DFT results

Formula, Symmetry, Case, Functional, Remark, Result
polar orthorhombic (Pca21) Hf0.5Zr0.5O2 with Ti on 12.5% of the cation sites, -, "(111) film at +2% biaxial strain, one quasi-random Hf14Zr14Ti4O64 cell, uniform polarization reversal with the polar and spacer layers swapping roles", r2SCAN+rVV10, -, mean anion shift relative to the cation sublattice 0.434 angstrom; average dynamical charge per anion along the switching path -1.92 e
amorphous phase of CaMgSi2O6, -, "reaction Mg-O + NH3 → Mg-NH2 + H-O of one molecule with one Mg-O bond, one representative bond (d = 1.99 Å), attacked Mg with 5 O neighbours, leaving O with 1 Si, 1 Mg and 1 Ca neighbours at 101° and 114° to the bond", r2SCAN+rVV10, a learned potential made the glass; other bonds change too, ZPE correction to the energy of the reactant complex (relative to the isolated molecule and pristine glass) 0.13 eV
"hydroxylated α-cristobalite SiO2(101) (single silanols, 4.9 OH/nm²)", -, "band of the symmetric N-H stretch of weakly hydrogen-bonded NH2 bonded to N (mixed with the N-H stretch of NH bonded to Mo and N; one mode per cell) at the reacting site after the step O-MoCl4* + N2H4 → O-MoCl3(NHNH2)* + HCl (earlier: MoCl5 binds at O-H and loses Cl as HCl), computational cell 1.6 nm² in area", DFT-PBEsol, the product may have lower forms, average length of the stretching bonds 1.029 angstrom
indium phosphide, -, "boron–hydrogen defect pair (B_In–H_i), charge -1, C3v symmetry, atom: the defect's H, with 1 B as neighbours", DFT-r2SCAN, "the defect has a further local mode, which wasn't calculated", highest single-atom vibrational wavenumber with all other atoms frozen 2311 cm⁻¹; Einstein-oscillator wavenumber ν̃_E for one atom vibrating along its second-stiffest axis in an otherwise rigid lattice 987 cm⁻¹; lowest principal Einstein frequency of the atom with the rest of the lattice held fixed 987 cm⁻¹
scission of Al(CH3O)(CH3)2* into Al(CH3)2* and CH3O* on Al-terminated ZrAl3 (110) in the D0₂₃ (ZrAl3-type) structure, -, -, harmonic transition-state theory on optB88-vdW//rev-vdW-DF2, the same calculation in rev-vdW-DF2 missed its lab check on barriers, "log10 kf(200 °C) in s⁻¹ 6.9; log10 kf(300 °C) in s⁻¹ 7.9; log10 kf(400 °C) in s⁻¹ 8.6; log10 kb (s⁻¹ per site, unit coverages) at 300 °C 9.4; log10 of the reaction probability per gas-surface collision at 300 °C 0.0"
aluminum nitride, -, "phosphorus on the aluminum site, overall spin moment 1 μB when the defect charge is +1, 0 μB when it is 0, metastable arrangement when it is 0", DFT-r2SCAN, one charge is never the lowest (negative U); one vibration describes it poorly; such values missed their lab check, "Huang–Rhys factor in charge state +1, starting from the geometry of charge state 0 39; effective mode energy in charge state +1, one-dimensional +1/0 configuration coordinate 49 meV; Huang–Rhys factor in charge state 0, starting from the geometry of charge state +1 46; effective mode energy in charge state 0, one-dimensional +1/0 configuration coordinate 43 meV; spectral width of the emission at T = 0 K (h⁺ capture, initial q = 0) 0.54 eV"
beta-gallium oxide, -, "iron–tin defect pair (Fe_Ga–Sn_Ga), minimum-energy configuration at every charge state", DFT-HSE06, not checked against measurements, transition level ε(+1/0) measured from the VBM 3.32 eV; pressure coefficient of the energy separation from the VBM up to the (+1/0) level 17 meV/GPa; pressure coefficient of EC − ε(+1/0) 29 meV/GPa
ferroelectric orthorhombic hafnium oxide, -, "scandium–hydrogen defect pair (Sc_Hf–H_i), charge state 0, C1 symmetry", PBEsol at r2SCAN's lattice, -, d(H–O) at the defect 0.988 angstrom; H...O separation between the hydrogen of the defect and the closest acceptor it points towards 2.014 angstrom
layered Ruddlesden-Popper perovskite Sr5Ti4O13, -, "(001) film clamped to the lattice of LaNiO3, space group Ccce, the ideal Ruddlesden-Popper cell's axes a ≤ b", r2SCAN+rVV10, this method missed its lab check; r2SCAN+rVV10 missed a lab check of how strain shifts anatase's soft mode, frequency of the soft mode polarized along a 139 cm⁻¹; ω_soft (E ∥ b) 139 cm⁻¹; soft-mode wavenumber along c 145 cm⁻¹; ratio of the soft-mode dielectric strength to the ionic permittivity along a 0.17; Δε_soft/ε_ion along b 0.17; soft-mode dielectric strength normalised to the sum over all polar phonons (E ∥ c) 0.11
"Si0.5Ge0.5(100) with all dimers as OH–Si–Ge–H, alternating in orientation along the row", -, "O atom (in O3Ru; bonded to Ru) of reacted RuO4 (split into O2Ru (on Ge and Si), O (on Si) and O (on Ge and Si)), surface concentration Γ = 0.82 nm⁻²", PBEsol ΔSCF on r2SCAN+rVV10 geometries, "not checked against measurements; one random arrangement of the alloy; other products may be lower; less sure, as electrons probably drifted into a level that the hole pulls down", O 1s core-level shift (CLS) from the line of O bound to Ru in gas-phase RuO4 -4.54 eV
low-density a-InGaZnO4 (ρ = 5.53 g/cm³), -, "Zn atom (bonded to 4 O; 3.30 Å from the defect) at an O vacancy holding two H (charge 0; as two H on metals; the missing O was bonded to 3 In and 1 Ga; nearest metals Ga at 1.9 Å, In at 2.3 Å, In at 2.4 Å, In at 2.8 Å and Zn at 3.3 Å)", DFT-r2SCAN, not checked against measurements; a learned potential made the glass; includes a lasting rearrangement of the glass; with the core hole its sign may differ, initial-state contribution to the Zn 1s binding energy shift from the average over Zn atoms in the defect-free film -0.05 eV; initial-state chemical shift of the Zn 1s XPS binding energy from the same atom's defect-free value 0.00 eV
clean m-ZrO2(-111), -, "surface Zr atom (bonded to 6 O, and to Cl of the adsorbate; 1.4 Å below the adsorbate-free surface's top heavy atom; one of 3 alike) beside intact adsorbed Si2Cl6, surface concentration Γ = 0.75 nm⁻²", HSE06 ΔSCF on r2SCAN+rVV10 geometries, "its lab check passed, but had no case like this; its calibration, in a metal, may not carry over; at best metastable, as a reacted form is lower; less sure for a transition metal in a compound", BE(Zr 3d5/2) relative to E_vac of the surface prior to adsorption (single-line experimental calibration) 186.85 eV
amorphous ternary oxide containing indium and zinc in a mole ratio of 1 to 5, -, "Zn atom (neighbours O at 1.90, 1.93 and 2.01 Å; H at 1.82 Å; nearest metal Zn at 2.85 Å; 1.82 Å from the defect) at an O vacancy holding one H (charge +1; as H on metal; the missing O was bonded to 2 In and 2 Zn; nearest metals Zn at 2.0 Å, In at 2.2 Å, Zn at 2.3 Å, In at 2.4 Å and In at 2.8 Å)", DFT-r2SCAN, "not checked against measurements; a learned potential made the glass; without the cell's charged background, about 0.2 eV higher per unit of positive charge; with the core hole its sign may differ", initial-state contribution to the Zn 1s binding energy shift from the average over Zn atoms in the defect-free film 0.27 eV; initial-state chemical shift of the Zn 1s XPS binding energy from the same atom's defect-free value 0.73 eV
c-indium oxide, -, "zinc on the indium site, site In (C2), neutral defect, 1 unpaired spin", DFT-HSE06, its small supercell probably lowers the symmetry, on-site force constant of Zn along the softest direction 5.3 eV/Å²; middle eigenvalue of the on-site force-constant matrix of Zn 7.1 eV/Å²; on-site spring constant k_max of zinc in the direction of greatest stiffness 8.0 eV/Å²
reaction Ru(C6H6)(chd)* → Ru(cyclo[CH2CHCHCHCHCH])(C6H6)* + H* on Ru(10-11), -, "chd: 1,3-cyclohexadiene", harmonic transition-state theory on optB88-vdW//rev-vdW-DF2, the same calculation in rev-vdW-DF2 missed its lab check on barriers, log10 kf(200 °C) in s⁻¹ 5.4; log10 kf(300 °C) in s⁻¹ 6.8; log10 kf(400 °C) in s⁻¹ 7.7; log10 of the reaction probability per gas-surface collision at 300 °C 0.0
the gas-phase silylation Rh(hfac)(CO)2 + SiH2Cl2 → Rh(SiHCl2)(CO)2 + Hhfac, -, "Hhfac: hexafluoroacetylacetone (enol), hfac: hexafluoroacetylacetonate", PW6B95-D3(BJ)//ωB97X-D3(BJ), not checked against measurements; an atom bridges the metal and another atom in the product, reaction enthalpy ΔHr (298 K) 88.6 kJ/mol
amorphous ternary oxide containing gallium and zinc in a mole ratio of 5 to 1, -, "O atom (bonded to 3 Ga; 2.81 Å from the defect) at an O vacancy holding one H (charge +1; as H on metal; the missing O was bonded to 3 Ga; nearest metals Ga at 1.6 Å, Ga at 1.9 Å, Ga at 2.3 Å, Ga at 3.2 Å and Ga at 3.6 Å)", HSE06 on r2SCAN geometries, such values missed their lab check; a learned potential made the glass; includes a lasting rearrangement of the glass, nuclear quadrupole coupling constant C_Q of ¹⁷O 6.00 MHz
silicon-rich amorphous SiN:H containing 13 at.% hydrogen (modeled as Si52N56H16), -, "one He atom, at one cell's bottleneck, in a ring of 9 Si and 5 N atoms, centred 1.33 Å from the nearest atom of the undisturbed glass, closest contact He to H 1.87 Å", r2SCAN+rVV10, not checked against measurements; the glass is a bond-switching model, "permeation activation energy EP (maximum along the most favorable pathway through the glass, measured from the free gas) 0.98 eV; activation energy for diffusion, from the most stable site to the top of the easiest path through the glass 1.01 eV; change in the permeation barrier due to zero-point motion 0.06 eV"
Pd at the coincidence interface of Ir(111) with Ti-terminated TiN(111), -, "one solute atom per 1.02 nm², matched at 16:13 surface cells, rotated by 13.9°, TiN strained by 0.8% and 0.8%", RPBE, "not checked against measurements; an idealized interface, with no sites tried inside the TiN", "E_seg at the most favorable segregation site, relative to a substitutional site in bulk Ir (negative if bound) -0.25 eV"
gas-phase dissociation Pt(OH)(Me-amd)⁺ → Pt(Me-amd)⁺ + OH, -, "Me-amd: N,N'-dimethylacetamidinato", ωB97M-V//ωB97X-D3(BJ), not checked against measurements, D(0 K) 2.90 eV
"HF-adsorbed rutile GeO2(110) (surface density 3.7 HF nm⁻², no preadsorbed species)", -, "removal of one surface atom as GeF4(g), periodic surface cell, 1.07 nm² in area", rev-vdW-DF2//r2SCAN+rVV10, not checked against measurements; an upper bound; sensitive to the slab's thickness, "minimum removal energy over the sites sampled, any ligands coming from the surface 5.15 eV"
interstitial O near the interface of Al2O3 on cation-terminated In0.5Ga0.5As(001), -, "0.7 Å into the In0.5Ga0.5As from interface 2, the lower cation-terminated (001) face of In0.5Ga0.5As against Al2O3, bonded to 1 Al + 1 Ga + 1 In at charge 0, bonded to 1 Al + 1 Ga at charge -2", DFT-r2SCAN, one site in one model; one charge is only metastable; the defect moves or rebonds away from this site; not converged with the cell's size; the same calculation in HSE06 missed its lab check, "trap energy ET − EV for the 0/-2 transition, with respect to the In0.5Ga0.5As valence band 0.49 eV"
an interstitial O2 molecule in amorphous Ga-Zn oxide (Ga:Zn = 1:2), -, "at a site beside a void where it rests at charge 0 as a triplet O2 molecule, with O bonded to Zn at 2.46 Å, and O bonded to Zn at 2.36 Å, Fermi level at the conduction band minimum, against O2 gas", HISS, "a learned potential made the glass; not checked against measurements, and a related check on crystals missed; without dispersion; one site in one model", "defect formation energy, q = 0 0.78 eV; defect formation energy, q = -1 -0.86 eV; defect formation energy, q = -2 -1.94 eV"
Si-Br bond scission by HF in the halogen-etched Si model cluster Si(SiH3)3-Br in water, -, "4 additional explicit water molecules, 1 M etchant, associative mechanism", PBE0-D3(BJ)/SMD//B3LYP-D4, "this method missed its lab check; no saddle was found, so a constrained structure stands in for it; in ωB97M-V/SMD it lies below a neighboring minimum, so is no barrier from that side", free energy of TS1 (Si–F formation with H transfer) relative to the isolated reactants at 25 °C 35.5 kJ/mol
the reaction Si2H6* → SiH3SiH2* + H* on Si-terminated tetragonal MoSi2(112) precovered with 6.5 Br per nm², -, 1.24 nm² cell, r2SCAN+rVV10//rev-vdW-DF2, the same calculation in rev-vdW-DF2 missed its lab check on clean surfaces' barriers; the layer has a lower arrangement that the search missed; the surface itself rearranges; it binds differently on the clean surface, "ETS(covered) − ETS(clean), both relative to the gas phase 0.44 eV"
"In2O3:Mo (Ia-3, [Mo] = 9.5×10²⁰ cm⁻³, 3.12% of In sites)", -, "periodic supercell, dopant charge state q = 0, site next to 6 O, undoped r2SCAN cell parameters, site point group -3, SOC not included", TASK on r2SCAN geometries, "not checked against measurements; another form is close in energy, and other methods may prefer it", "computed ⟨E⟩ − Ev of the majority-spin impurity band in the bandgap 2.59 eV; computed E_min − E_VBM for the majority-spin impurity band in the gap 2.41 eV; computed height of the majority-spin in-gap dopant band top above the VB edge 2.68 eV; occupation of the spin-up (majority) impurity band in the bandgap 99 %; in-gap IB weight on Mo (majority spin, ↑) 79 %; degree of localisation of the majority-spin in-gap impurity band on the atoms neighbouring Mo 11 %"
HZO, "Pc, #7", "platinum on the hafnium site, ferroelectric orthorhombic phase with alternating (001) planes of Hf and Zr, q = -3, S = 1/2, near-C1 symmetry", DFT-HSE06, this charge is never the stable one, net spin magnetization summed over all Hf sites 0.01 electrons; net spin magnetization summed over all O sites 0.30 electrons; net spin magnetization summed over all Pt sites 0.67 electrons; net spin magnetization summed over all Zr sites 0.03 electrons
amorphous In-Ga oxide (In:Ga = 1:2), -, "O atom (of a hydroxyl; neighbours Ga at 1.86 Å (which has 5 O), In at 2.28 Å (5 O); H at 0.973 Å; 0.97 Å from the defect) at interstitial H (charge +1; as a hydroxyl; nearest metals Ga at 2.5 Å, In at 2.9 Å, In at 2.9 Å, Ga at 3.0 Å and Ga at 3.2 Å)", r2SCAN with half a core hole, such values missed their lab check; a learned potential made the glass; the structure isn't a minimum in HSE06, "O K-edge XAS onset shift vs. the same atom in the defect-free structure 1.94 eV; ΔE_centroid (O K-edge XAS, relative to the same atom without the defect) 1.46 eV"
3C-silicon carbide, -, "magnesium on the silicon site, 3C polytype, charge -1, spin 1/2, about C3v symmetry, nucleus: Si with 4 C at 1.88 to 1.89 Å, 3.38 Å from the atom with the most spin, mean of 3 alike", r2SCAN on HSE06 geometries, the isotropic part lacks core polarization, Fermi-contact hyperfine coupling a for silicon-29 3.92 MHz; axial component b of the ²⁹Si hyperfine tensor (A∥ = a + 2b) -0.35 MHz
carbon, "Fd-3m, #227", "substitutional molybdenum, charge +1, spin 1/2, about C2v symmetry, nucleus: Mo with 12 C at 1.85 to 2.57 Å, part of the defect and with the most spin", PBEsol on HSE06 geometries, not checked against measurements, quadrupole coupling constant e²qQ/h of ⁹⁵Mo -4.88 MHz
Ir, Fm-3m, "solute Mn on the (111) surface, unreconstructed, with the B step (close-packed, with a triangular microfacet), on the vicinal (332) surface with terraces 12.5 Å wide, one Mn per 8.1 Å of step, with Mn in place of a top-layer Ir atom in the terrace's middle", DFT-PBEsol, -, μ(Mn) 3.3 μ_B
Ni(111)/w-ZnO(0001)/Ni(111) capacitor in short circuit, -, "tFE = 8 cation layers, Ni (fcc) strained to the FE, abrupt interfaces, single domain, P pointing toward higher layer numbers", r2SCAN+rVV10, not checked against measurements, DOS(EF) of cation plane 1 0.015 per eV per cation; DOS(EF) of cation plane 2 0.0027 per eV per cation; DOS(EF) of cation plane 3 0.0011 per eV per cation; DOS(EF) of cation plane 4 0.00044 per eV per cation; DOS(EF) of cation plane 5 0.00024 per eV per cation; DOS(EF) of cation plane 6 0.00084 per eV per cation